compound	space group	method	alloy formation enthalpy from the Pa-3 parent compounds PtAs2 and PdAs2 [meV per atom]
PdPtAs4	P21/c	DFT (LDA)	0.813